Within GGA-PBEsol, AgCoF4 (010) (Cmmm, #65) (10.9 Å thick layer) (remark: not the ground state) is found to have an electron work function of 6.8 eV.
A two-dimensional structure of ordered GaSe0.5S0.5 (Pm, #6) (1L) was studied in DFT-LDA, where its electron effective mass equals 0.19 m_e.
Within PET-OMat-S+D3(BJ) (machine-learned potential), ordered In0.4Ga0.6P0.4Sb0.6 (Cm, #8) (remark: without LO-TO splitting) is found to have an ω_max(Γ) of 343 cm⁻¹.
AuCu3 (Pmmm) was studied in EAM (force field), where its lowest zone-centre optic mode frequency (negative when imaginary) equals 92.54 cm⁻¹.
TlAuI6 (C2/m, #12) was studied in r²SCAN, where its hole eff. mass (directional harmonic avg.) equals 1.060 m_e.
Y4HfN5 (110) (I4/m, #87) (16.0 Å thick layer) was studied in r2SCAN+SOC, where its near-Fermi-level density of states (DOS, window half-width ≈ 0.2 eV) equals 0.234 states/eV per atom.
HfSn3SSe7 (P3m1, #156) was studied in r2SCAN+D3(BJ), where its a-axis lattice constant equals 3.784 Å and its unit cell dimension c equals 24.75 Å.
Cu2PdGeSe4 (I-42m) was studied in r²SCAN, where its near-Fermi-level density of states (DOS, window half-width ≈ 0.4 eV) equals 0.557 states/eV per atom.
Within r²SCAN, an Al_Ge⁰ center in Al5Ge (Cmmm, #65) (cell size N_atoms = 36) is found to have a mean radial shift ⟨Δr⟩ of the defect's first neighbours (negative if inward) of -0.025 Å and a maximum atomic displacement in the host lattice of 0.026 Å.
Cr2FeAl (F-43m) was studied in r²SCAN (remark: doubtful), where its largest local spin magnetic moment μ_spin equals 2.887 Bohr magnetons.
PbZrO3 (R-3c) was studied in TASK, where its median energy of optical transitions equals 7.731 eV.
Within r²SCAN, ordered SrPb2Te1.5Se1.5 (C2/m, #12) (remark: doubtful) is found to have a hole eff. mass (directional harmonic avg.) of 0.236 m_e.
RhCo2Al4 (R-3m, #166) was studied in GGA-PBEsol, where its near-Fermi-level density of states (DOS, window half-width ≈ 0.4 eV) equals 0.579 states/eV per atom.
ordered Sn0.5Si0.25Ge0.25N (Cm, #8) was studied in GGA-PBEsol, where its hole eff. mass (directional harmonic avg.) equals 0.619 m_e, its VRH shear modulus G equals 86.97 GPa, its E_Hill equals 211.4 GPa, its largest normal-mode wavenumber at the simulation cell's Brillouin-zone center equals 859.5 cm⁻¹, its enthalpy of mixing ΔH_mix from the Ima2 end members SnGeN2 and SnSiN2 equals 1.852 meV per atom and its polycrystalline Poisson's ratio ν (Hill average) equals 0.216.
An Al_Pt⁰ center in Sc2Pt3Al (R-3m, #166) (cell size N_atoms = 24) was studied in r2SCAN+rVV10, where its near-Fermi-level density of states (DOS, window half-width ≈ 0.4 eV) equals 0.495 states/eV per atom.
Within SG4, AcRhH6 (R-3m) is found to have a theoretical maximum bandgap in the neighbourhood of the Fermi energy of 2.117 eV and a theoretical ε(lowest unoccupied) − ε(highest occupied) of 2.117 eV.